{"compound": "calcium metaantimonate (CaSb2O6)", "space_group": "C2/m", "method": "r2SCAN meta-GGA", "mean bond length at the Sb site for 6-fold coordination [angstrom]": 2.003}
{"compound": "BiSb3Te6", "space_group": "Cm", "method": "r2SCAN+D3(BJ)", "mean bond length at the Sb site for 6-fold coordination [angstrom]": 3.084, "mean bond length at the Bi site for 6-fold coordination [angstrom]": 3.137}
{"compound": "AsBiPSbSc4", "space_group": "P2/m", "method": "r2SCAN meta-GGA", "mean bond length at the Sb site for 6-fold coordination [angstrom]": 2.825, "mean bond length at the P site for 6-fold coordination [angstrom]": 2.811}
{"compound": "Bi3Ge2O10Sb", "space_group": "P1", "method": "r2SCAN meta-GGA", "mean bond length at the Sb site for 6-fold coordination [angstrom]": 2.374}